First-principles data

- AlCoSe3 (Cmc21): r²SCAN V/N 19 Å³/atom
- intermetallic Y$_2$Ni$_2$Sn (No. 71), with the lattice vectors of Y$_2$Ni$_2$Al: r²SCAN nearest-neighbor distance averaged over all atoms 2.613 Å, mean bond length between the Sn site and its 4 nearest neighbours 2.582 Å
- C$_6$H$_8$P$_2$O$_4$S (No. 11): r²SCAN+D4 V/N 13 Å³/atom
- intermetallic AlTa$_3$ (No. 71): MS1 V/N 17 Å³/atom
- intermetallic MnPt$_2$Al (No. 65): r²SCAN (remark: not the ground state) ΔE$_f$ -0.9 eV per atom
- zincite (zinc monoxide): DFT-LDA reciprocal of the direction-averaged inverse hole effective mass 0.449 mₑ; vs experiment: hole mass = 0.59 m_e (wurtzite, single value)
- RuCuAl4 (C2/m): DFT-LDA V/N 14 Å³/atom
- manganese tin sulfide MnSnS$_4$ (No. 10), ↑↓↑↓ spin stacking of (100) planes: r²SCAN+rVV10 V/N 21 Å³/atom
- BNT (No. 146), (0001) plane strained biaxially by -2.4%: r²SCAN perpendicular strain ε$_⊥$ along the (0001) normal 1.726 %
- Ge$_2$O$_8$SiSn (No. 47), uniaxially strained by +1% along [001]: rigid-ion Morse (force field) V/N 10 Å³/atom
- intermetallic Ta$_2$FeZn (No. 123): DFT-LDA V/N 14 Å³/atom
- cesium chromium telluride CsCrTe$_2$ (No. 160), at 1.5 GPa: MN15 computed E$_g$ 1.8 eV
- Mg5MnPt6 (Immm): HSE (remark: not the ground state) DOS within ~0.4 eV of E$_F$ 0.187 states/eV per atom, electron spin polarization in an energy window around E$_F$ -9.08 %, maximum local spin moment 4.433 μ_B
- BaSrPb2Se4 (P2/m): GGA-PBEsol bulk modulus B$_0$ 48 GPa
- Sc2MnNiO6 (P21/c): GGA-PBEsol V/N 10 Å³/atom
- lead mercury zinc telluride PbHg$_2$ZnTe$_4$ (No. 82): GGA-PBEsol V/N 36 Å³/atom
- intermetallic CrNi (No. 123): SCAN total magnetic moment per atom 0.1 μB per atom
- L12 CoNi$_3$ (No. 221): r²SCAN+rVV10 computed E$_g$ 0.0 eV
- intermetallic Ti$_3$Pd$_2$PtIn$_3$ (No. 189), uniaxially strained by +1.2% along [0001]: GGA-PBEsol V/N 17 Å³/atom
- Fe2CrCSn (P4/mmm), -2% biaxial strain in the (001) plane: GGA-PBEsol total magnetic moment per atom 0.5 μB per atom
- AlAsCsH (No. 156): HSE computed E$_g$ 2.7 eV
- BiBrCa$_4$Te$_2$ (No. 67): PET-OMat-S+D3(BJ) (machine-learned potential) V/N 31 Å³/atom
- Zr2CoAs2 (P63/mmc): HSE total magnetic moment per atom 0.2 μB per atom
- CoNi2In (I-4m2): DFT-LDA DOS within ~0.2 eV of E$_F$ 1.420 states/eV per atom, mean Fermi velocity ⟨v$_F$⟩ 1.763 10⁵ m/s, electron spin polarization in an energy window around E$_F$ -69.50 %, maximum local spin moment 1.212 μ_B